First-principles data

## LaReSi (P4/nmm)
r2SCAN meta-GGA results
density: 8.81 g/cm³
cohesive energy: 5.76 eV/atom
states at Fermi level: 0.771 per eV per atom

## rhombohedral C8 Hf9 Pb2 (#166)
r2SCAN+rVV10 results
density: 12.61 g/cm³
energy above competing phases: 36 meV/atom
cohesive energy: 7.70 eV/atom
states at Fermi level: 0.39 per eV per atom

## trigonal Al3 Cd2 (#164)
r2SCAN+rVV10 results
density: 5.53 g/cm³
cohesive energy: 2.69 eV/atom
states at Fermi level: 0.409 per eV per atom

## trigonal Al2 Mg2 O5 (#164)
r2SCAN meta-GGA results
density: 3.32 g/cm³
energy above competing phases: 132 meV/atom
cohesive energy: 5.82 eV/atom

## Zn3S2F2 (I-4m2)
r2SCAN meta-GGA results
density: 4.20 g/cm³
energy above competing phases: 32 meV/atom
cohesive energy: 3.37 eV/atom

## rhombohedral barium titanate (#160)
r2SCAN meta-GGA results
density: 5.94 g/cm³
energy above competing phases: -40 meV/atom
cohesive energy: 6.44 eV/atom
experimental value: BaTiO3 (P4mm): density = 6.04 g/cm³

## orthorhombic Ir1 Pt2 Sc2 Zr3 (#63)
r2SCAN meta-GGA results
density: 10.04 g/cm³
cohesive energy: 6.38 eV/atom
states at Fermi level: 0.908 per eV per atom

## glaserite-type Rb3YV2O8
r2SCAN meta-GGA results
density: 3.91 g/cm³
energy above competing phases: -32 meV/atom
cohesive energy: 5.54 eV/atom

## cubic perovskite thallium magnesium fluoride
r2SCAN meta-GGA results
density: 6.98 g/cm³
energy above competing phases: -1 meV/atom
cohesive energy: 4.36 eV/atom

## tetragonal Co1 Si3 Th1 (#107)
r2SCAN meta-GGA results
density: 7.63 g/cm³
energy above competing phases: -19 meV/atom
cohesive energy: 5.57 eV/atom
states at Fermi level: 0.31 per eV per atom

## trigonal K2 Li6 Pd1 (#164)
r2SCAN meta-GGA results
density: 1.42 g/cm³
energy above competing phases: 60 meV/atom
cohesive energy: 1.76 eV/atom
states at Fermi level: 0.37 per eV per atom

## B2 ZrRu
GGA-PBE results
density: 9.14 g/cm³
energy above competing phases: -280 meV/atom
cohesive energy: 7.13 eV/atom
states at Fermi level: 0.27 per eV per atom

## rhombohedral Hf1 I6 Li2 (#148)
r2SCAN+rVV10 results
density: 5.17 g/cm³
energy above competing phases: -25 meV/atom
cohesive energy: 3.26 eV/atom

## LiNi2Ga (Fm-3m)
r2SCAN meta-GGA results
density: 7.23 g/cm³
cohesive energy: 3.74 eV/atom
states at Fermi level: 0.34 per eV per atom

## ThSiTe (P4/nmm)
r2SCAN+rVV10 results
density: 8.02 g/cm³
energy above competing phases: 68 meV/atom
cohesive energy: 5.54 eV/atom
states at Fermi level: 0.19 per eV per atom
experimental value: density = 7.97 g/cm³ (tetragonal, powder, directly measured)

## orthorhombic Li2 O6 Te1 Ti1 (#34)
r2SCAN+rVV10 results
density: 4.59 g/cm³
energy above competing phases: -18 meV/atom
cohesive energy: 5.02 eV/atom